Simulation summary

We ran transition-state theory on RPBE with r2SCAN+rVV10's prefactor on a single Bi adatom at a type-A step edge (square microfacet) of Al(111) (remark: the same calculation in r2SCAN+rVV10 missed its lab check on barriers; the prefactor is assumed, and may be tenfold off) and found that its step-down rate per path via exchange with a step-edge atom at 25 °C is 43000 s⁻¹, its step-down rate per path via exchange with a step-edge atom at 100 °C is 1.4e+06 s⁻¹, its step-down rate per path via exchange with a step-edge atom at 250 °C is 7.3e+07 s⁻¹ and its step-down rate per path via exchange with a step-edge atom at 400 °C is 6.6e+08 s⁻¹.
We ran transition-state theory on RPBE with r2SCAN+rVV10's prefactor on a single Ta adatom at a close-packed step of Pt(100) (remark: the same calculation in r2SCAN+rVV10 missed its lab check on barriers; the adatom is metastable, as it's lower once it enters or rearranges the surface; the prefactor is assumed, and may be tenfold off; only a scale, as the barrier is under 3 kT) and found that its step-down rate per path via exchange with a step-edge atom at 250 °C is 1.4e+11 s⁻¹ and its step-down rate per path via exchange with a step-edge atom at 400 °C is 2.7e+11 s⁻¹.
When a single Bi adatom at a close-packed step of Cu(100) is calculated with transition-state theory on RPBE with r2SCAN+rVV10's prefactor (remark: the same calculation in r2SCAN+rVV10 missed its lab check on barriers; the prefactor is assumed, and may be tenfold off), the step-down rate per path via exchange with a step-edge atom at 25 °C is 4000 s⁻¹, the step-down rate per path via exchange with a step-edge atom at 100 °C is 220000 s⁻¹, the step-down rate per path via exchange with a step-edge atom at 250 °C is 2.1e+07 s⁻¹ and the step-down rate per path via exchange with a step-edge atom at 400 °C is 2.6e+08 s⁻¹.
When an individual W adatom at the Os(0001) B-step with triangular microfacets is calculated with transition-state theory on PBEsol with r2SCAN+rVV10's prefactor (remark: the same calculation in r2SCAN+rVV10 missed its lab check on barriers; the prefactor is assumed, and may be tenfold off), the step-down rate per path via exchange with a step-edge atom at 25 °C is 5.6e-06 s⁻¹, the step-down rate per path via exchange with a step-edge atom at 100 °C is 0.020 s⁻¹, the step-down rate per path via exchange with a step-edge atom at 250 °C is 220 s⁻¹ and the step-down rate per path via exchange with a step-edge atom at 400 °C is 39000 s⁻¹.